Mg2OsH6 [Fm-3m]
functional: r2SCAN meta-GGA
formation energy: -0.40 eV/atom

U2ZrS5 [Pnma]
functional: r2SCAN meta-GGA
root-mean-square displacement of U along one axis at 298 K: 0.082 Å
root-mean-square displacement of Zr along one axis at 298 K: 0.077 Å
root-mean-square displacement of S along one axis at 298 K: 0.084 Å

beta-HgS [F-43m], holes
functional: r2SCAN + spin-orbit coupling
remark: The undoped crystal's own electrons and holes change the coefficient by 10 μV/K or more up to 10¹⁹ per cm³ at 300 K, up to 10²⁰ at 600 K and up to 10²⁰ at 900 K, and the second set's often at heavier doping and lower temperature too. Those values, of which some even have their sign reversed, hang on the gap, and on giving electrons and holes the same relaxation time. r2SCAN usually makes a gap too narrow. HSE06 gives these bands a gap of 0.37 eV
Seebeck coefficient S at room temperature and doping concentration 1e+18 cm⁻³: -53 μV/K
Seebeck coefficient S at room temperature and doping concentration 1e+19 cm⁻³: 170 μV/K
Seebeck coefficient S at room temperature and doping concentration 1e+20 cm⁻³: 170 μV/K
Seebeck coefficient S at room temperature and doping concentration 1e+21 cm⁻³: 52 μV/K

Sc4SbS2 [Cmcm]
functional: r2SCAN meta-GGA
calculated electronic band gap E_g with SOC included: 0.00 eV

La2TeS2 [P-3m1]
functional: r2SCAN+rVV10
average vibrational frequency of the lanthanum atoms: 107 cm⁻¹
average vibrational frequency of the tellurium atoms: 89 cm⁻¹
average vibrational frequency of the sulfur atoms: 227 cm⁻¹

AgPO3 [P21/c]
functional: r2SCAN meta-GGA
highest polar longitudinal optical phonon frequency: 1269 cm⁻¹

Hf3Ge2 [P4/mbm]
functional: r2SCAN meta-GGA
average vibrational frequency of the hafnium atoms: 121 cm⁻¹
average vibrational frequency of the germanium atoms: 195 cm⁻¹

VSe [P63/mmc]
functional: r2SCAN meta-GGA
average linear thermal expansion coefficient at 1000 K: 11.9 ×10⁻⁶ K⁻¹

IrAlMnO6 [P-31c], at a temperature of 300 K
functional: r2SCAN+U
remark: metallic, and in good metals electrons carry most of the heat; the lattice part leaves out scattering by electrons, so may be too high
phonon thermal conductivity along the a axis: 11 W/(m·K)
κ_L along b: 11 W/(m·K)
LTC along the c-axis: 7.6 W/(m·K)

Ba4NaSb3O12 [Im-3m], at a temperature of 600 K
functional: r2SCAN meta-GGA
phonon frequency below which 50% of the heat is carried: 54 cm⁻¹
phonon frequency below which 90% of the heat is carried: 248 cm⁻¹

CuCaO2 [P4/mmm]
functional: r2SCAN meta-GGA
average linear thermal expansion coefficient at 100 K: 6.3 ×10⁻⁶ K⁻¹
average linear thermal expansion coefficient at 200 K: 11.6 ×10⁻⁶ K⁻¹
average linear thermal expansion coefficient at room temperature: 13.6 ×10⁻⁶ K⁻¹
average linear thermal expansion coefficient at 400 K: 14.6 ×10⁻⁶ K⁻¹
average linear thermal expansion coefficient at 500 K: 15.0 ×10⁻⁶ K⁻¹
average linear thermal expansion coefficient at 700 K: 15.5 ×10⁻⁶ K⁻¹

Al2SiO4F2 [Pnma]
functional: r2SCAN meta-GGA
percentage change in lattice constant a for a volume change of 1%: 0.25
Δb/b (%) per 1% ΔV/V: 0.38
percent c-axis strain at 1% volumetric strain: 0.36